According to r2SCAN ΔSCF on r2SCAN+rVV10 geometries, an O atom (bonded to Ru; one of 2 alike) of intact adsorbed RuO4 on Si0.5Ge0.5(100)-(2×1), with one Cl on each dimer atom (coverage 0.82 per nm²) (remark: not checked against measurements; one random arrangement of the alloy; at best metastable, as a reacted form is lower; a bond of the surface opens; less sure, as electrons probably drifted into a level that the hole pulls down) has an O 1s BE shift (reference: O attached to Ru in RuO4 vapor) of -3.29 eV and an O 1s BE shift due to final-state effects, referenced to O bound to Ru in RuO4 vapor of -3.16 eV.